First-principles data

Compound; Symmetry; Method; Volume [Å³/atom]
TaNb2C3; P-3m1; PBEsol; 11.0